Simulation summary

Within LAK on r²SCAN geometries, an O atom (bonded to 3 Ga; 3.80 Å from the defect) at interstitial H (charge +1; as a hydroxyl; nearest metals Zn at 2.5 Å, Zn at 2.5 Å, In at 2.6 Å, Zn at 2.7 Å and Ga at 3.1 Å) in non-crystalline InGaZnO4 (remark: such values missed their lab check; a learned potential made the glass; includes a lasting rearrangement of the glass) is found to have a ¹⁷O QCC (C_Q) of 3.56 MHz.